First-principles data

BaSrRhPb in R3m was studied in PET-OMat-S (machine-learned potential) (remark: without LO-TO splitting), where its highest optical phonon frequency at Γ equals 149 cm-1. ordered Ta0.5Nb0.5C in P-6m2 was studied in optB88-vdW (remark: without LO-TO splitting), where its highest optical phonon frequency at Γ equals 730 cm-1. Within EAM (force field), FePd4Pt4 in C2/m (remark: without LO-TO splitting) is found to have a highest optical phonon frequency at Γ of 215 cm-1. Ga2SSe2 in Cc was studied in PET-OMat-S (machine-learned potential) (remark: without LO-TO splitting), where its highest optical phonon frequency at Γ equals 368 cm-1. Sr2PtIn3Ga4 in P-4m2 was studied in PBEsol (remark: without LO-TO splitting), where its highest optical phonon frequency at Γ equals 205 cm-1. HfCo2NiSi5 in P3m1 was studied in MACE-MPA-0 (machine-learned potential) (remark: without LO-TO splitting), where its highest optical phonon frequency at Γ equals 361 cm-1. Within MACE-MPA-0 (machine-learned potential), CrTa2NbN4 in R3m (remark: without LO-TO splitting) is found to have a highest optical phonon frequency at Γ of 517 cm-1. Within PET-OMat-S (machine-learned potential), NbRu4Al in F-43m (remark: without LO-TO splitting) is found to have a highest optical phonon frequency at Γ of 343 cm-1.